| Crystal | Case | Method | Remark | Thermochemical threshold at 0 K [eV] |
|---|---|---|---|---|
| gas-phase dissociative ionization e⁻ + SiI(OMe) → SiI⁺ + OCH3 + 2 e⁻ | - | B2GP-PLYP-D3(BJ)//ωB97X-D3(BJ) | not checked against measurements | 11.82 |
| gas-phase dissociative electron attachment e⁻ + GaH(OtBu) → GaH + OtBu⁻ | - | r²SCAN-D4//ωB97X-D3(BJ) | not checked against measurements | 0.81 |
| reaction InCl3(AsH3)(g) + e⁻ → InCl3⁻(g) + AsH3⁺(g) + e⁻ | - | CCSD(T)//ωB97X-D3(BJ) | not checked against measurements | 7.86 |
| gas-phase dissociative electron attachment e⁻ + OsMe4 → OsMe3 + CH3⁻ | - | ωB97M-V//ωB97X-D3(BJ) | not checked against measurements | 2.86 |
| the gas-phase dissociative electron attachment e⁻ + W(CO)3(PH3) → W(CO)3⁻ + PH3 | - | r²SCAN-D4//ωB97X-D3(BJ) | not checked against measurements | -0.30 |
| process e⁻ + SnCl4(PH3) → SnCl4⁻ + PH3 (DEA, gas phase) | - | PBE0-D3(BJ)//ωB97X-D3(BJ) | not checked against measurements | -2.34 |
| gas-phase dissociative ionization e⁻ + EtPO3H2 → CH3CHP(O)(OH)2 + H⁺ + 2 e⁻ | parent molecule: ethylphosphonic acid | ωB97M-V//ωB97X-D3(BJ) | not checked against measurements | 17.65 |
| gas-phase dissociative electron attachment e⁻ + pyrazine → C4H3N2 (SMILES [c]1cnccn1) + H⁻ | - | PBE0-D3(BJ)//ωB97X-D3(BJ) | not checked against measurements | 3.86 |
| gas-phase ion-pair formation e⁻ + EtC≡CEt → CH3CH2CC⁻ + C2H5⁺ + e⁻ | parent molecule: 3-hexyne | r²SCAN-D4//ωB97X-D3(BJ) | not checked against measurements | 10.62 |
| gas-phase dissociative electron attachment e⁻ + YCl3(NHMe2) → YCl3⁻ + HNMe2 | - | PBE0-D3(BJ)//ωB97X-D3(BJ) | not checked against measurements | 0.13 |
| gas-phase ion-pair formation e⁻ + HfCl(NMe2)2 → Hf(NMe2)2⁺ + Cl⁻ + e⁻ | - | ωB97M-V//ωB97X-D3(BJ) | not checked against measurements | 7.43 |
| gas-phase dissociative electron attachment e⁻ + PH2(OEt) → PH(OEt)⁻ + H | - | ωB97M-V//ωB97X-D3(BJ) | not checked against measurements | 2.48 |
| the gas-phase dissociative ionization e⁻ + Si(NMe2)2(NEtMe) → Si(NMe2)(NEtMe) + NMe2⁺ + 2 e⁻ | - | B2GP-PLYP-D3(BJ)//ωB97X-D3(BJ) | not checked against measurements; a ground state's spin is unsure; the ion is taken intact, though it has a lower isomer | 10.82 |
| process LuCl(g) + e⁻ → Lu⁺(g) + Cl(g) + 2e⁻ | - | PBE0-D3(BJ)//ωB97X-D3(BJ) | not checked against measurements | 11.07 |
| dissociative ionization of gas-phase SiF2(OH) by electron impact to give SiF(OH)⁺ + F + 2e⁻ | - | CCSD(T)//ωB97X-D3(BJ) | not checked against measurements | 14.42 |
| the gas-phase dissociative electron attachment e⁻ + RuHF2 → RuHF + F⁻ | - | ωB97M-V//ωB97X-D3(BJ) | not checked against measurements; a ground state's spin is unsure | 1.46 |
| electron-attachment-induced cleavage of vapor-phase RhHCl2 into neutral RhCl2 and the atomic hydrogen anion | - | B2GP-PLYP-D3(BJ)//ωB97X-D3(BJ) | not checked against measurements; a ground state's spin is unsure | 1.81 |
| H⁻ + CHFC channel in DEA to gaseous CHF=CH | parent molecule: 2-fluorovinyl radical | ωB97M-V//ωB97X-D3(BJ) | not checked against measurements | 3.18 |
| gas-phase dissociative ionization e⁻ + GaCl(NMe2) → Ga(NMe2) + Cl⁺ + 2 e⁻ | - | CCSD(T)//ωB97X-D3(BJ) | not checked against measurements | 15.33 |
| electron-induced ion-pair dissociation of gaseous InH2(NiPr2) into the InH2⁻ anion and a rearranged NiPr2⁺ cation | - | ωB97M-V//ωB97X-D3(BJ) | not checked against measurements | 6.42 |
| the gas-phase dissociative electron attachment e⁻ + NiPr → CH3CHN + CH3⁻ | parent molecule: isopropylnitrene | r²SCAN-D4//ωB97X-D3(BJ) | not checked against measurements | 0.87 |
| gas-phase ion-pair formation e⁻ + RhCp(C2H4) → RhCp⁻ + C2H4⁺ + e⁻ | - | B2GP-PLYP-D3(BJ)//ωB97X-D3(BJ) | not checked against measurements | 11.78 |
| TiCl3⁺ + SiH3 + 2e⁻ channel in electron ionization of gas-phase Ti(SiH3)Cl3 | - | r²SCAN-D4//ωB97X-D3(BJ) | not checked against measurements | 10.39 |
| the gas-phase dissociative electron attachment e⁻ + IrOCl4 → IrCl4⁻ + O | - | r²SCAN-D4//ωB97X-D3(BJ) | not checked against measurements | -0.84 |
| dissociative ionization of gas-phase MoOCl by electron impact to give MoCl⁺ + O + 2e⁻ | - | CCSD(T)//ωB97X-D3(BJ) | not checked against measurements; some of this molecule's thresholds have a large triples correction | 14.50 |
| the gas-phase dissociative ionization e⁻ + SeH(tBu) → SeH⁺ + tBu + 2 e⁻ | - | CCSD(T)//ωB97X-D3(BJ) | not checked against measurements | 12.33 |
| dissociative electron attachment to gas-phase PH2F yielding PH2⁻ + F | - | ωB97M-V//ωB97X-D3(BJ) | not checked against measurements | 3.57 |
| gas-phase dissociative ionization e⁻ + GeEt → Ge⁺ + C2H5 + 2 e⁻ | - | B2GP-PLYP-D3(BJ)//ωB97X-D3(BJ) | not checked against measurements | 10.14 |
| the gas-phase dissociative ionization e⁻ + SiPhF2 → SiPhF + F⁺ + 2 e⁻ | - | B2GP-PLYP-D3(BJ)//ωB97X-D3(BJ) | not checked against measurements | 22.42 |
| the gas-phase ion-pair formation e⁻ + Si(tBu)F3 → Si(tBu)F2⁺ + F⁻ + e⁻ | - | ωB97M-V//ωB97X-D3(BJ) | not checked against measurements | 10.87 |
| gas-phase dissociative electron attachment e⁻ + Rh(CO)(PMe3) → Rh(PMe3)⁻ + CO | - | r²SCAN-D4//ωB97X-D3(BJ) | not checked against measurements | 1.58 |
| electron-impact ion-pair formation from gas-phase CF3SF5 giving SF5CF2⁺ and F⁻ | parent molecule: trifluoromethylsulfur pentafluoride | r²SCAN-D4//ωB97X-D3(BJ) | not checked against measurements | 11.00 |